As measured, CdSnO3 (phase not stated) has a bulk modulus of 185 GPa. When rhombohedral CdSnO3 is calculated with SevenNet-0 (machine-learned potential), the B0 is 133 GPa.